DFT results

[RPBE] single adatom of Mo on W(110) with one quarter of its top-layer sites taken by Si (remark: the same calculation in r2SCAN+rVV10 missed its lab check on metal adatoms; the added element's arrangement is assumed): adsorption energy relative to the free atom (negative = bound) = -4.706 eV
[PBEsol] hafnium monosilicide (Pnma), random vacancies on the Si sublattice, Si-site fraction 12%, overall site fraction 6.2/100: ρ = 10.3 g/cm³, volume dilatation referred to a perfect lattice of as many sites (uncertain by no less than 0.5 percentage points) = -1.6 %
[one-shot HSE06 on r²SCAN+rVV10 orbitals and geometries] freestanding HfO2 membrane with (011) faces and 8 cation layers, derived from the polar oIII polymorph (Pca2_1), 37 Å² surface cell with 1 O chemisorbed on each side in a peroxide configuration, polar along [001] (remark: not checked against measurements; it may have no barrier to the lower form; only metastable; the k-mesh can miss a band edge): χ (bulk CBM, P⁺ surface) = 0.46 eV, electron affinity E_vac − E_C (bulk E_C, surface with negative bound polarization charge) = 1.66 eV
[ωB97M-V/SMD//B3LYP-D4 with no outer waters] aqueous conversion of [Co(SO4)(H2O)5] (octahedral, quartet, ligand bound by 1 sulfuryl O) to [Co(SO4)(H2O)4] (octahedral, quartet, ligand bound by 2 sulfuryl O), balanced by liquid water; ligand, in any protonation state: sulfate (remark: not checked against measurements): standard Gibbs energy change (ΔG°, 25 °C) = 7.3 kJ mol⁻¹
[r²SCAN+rVV10] tetragonal (P42/nmc) HfO2 with Gd on 12.5% of the cation sites, Ce on 6.25% of the cation sites and compensating vacancies on 3.12% of the O sites, stress-free, one quasi-random Hf26Gd4Ce2O62 cell (remark: the tetragonal cell is distorted, and is tetragonal only on average): effective coordination number (ECN) of Gd = 7.2, average bond length of Gd = 2.339 Å, effective coordination number (ECN) of Hf = 6.6, average bond length of Hf = 2.131 Å, effective coordination number (ECN) of Ce = 7.4, average bond length of Ce = 2.329 Å
[HSE06] rock salt magnesium oxide, nitrogen substituting for oxygen next to a vacant magnesium site, charge -2, spin 1/2, about C4v symmetry, nucleus: O with 5 Mg at 1.97 to 2.05 Å, 3.11 Å from the atom with the most spin, mean of 4 alike: integrated p spin density inside the atomic PAW sphere = 0.009 electrons
[r²SCAN-D4/SMD//B3LYP-D4 with no outer waters] the aqueous equilibrium [WO4]²⁻ + H4SiO4 ⇌ [WO3(H2SiO4)]²⁻ + H2O, ligand, in any protonation state: silicate (remark: not checked against measurements, and ωB97M-V/SMD's mean absolute error on binding constants is 8.1 log units): log10 equilibrium constant (25 °C) = -3.5
[PBEsol] carbon at the Σ3 (111)[1-10] symmetric tilt grain boundary in fcc iridium, one solute per 0.77 nm² of boundary area (remark: only its sign in r2SCAN was checked against measurements): Rice-Wang change in cleavage work per impurity atom (negative when embrittling), impurity left in place on cleavage = -0.67 eV